r²SCAN gives strontium gallium sulfide (Sr3Ga2S6) (space group C2/c) a nearest neighbours (Ga–S) of 2.23 Å and a nearest neighbours (Sr–S) of 2.97 Å.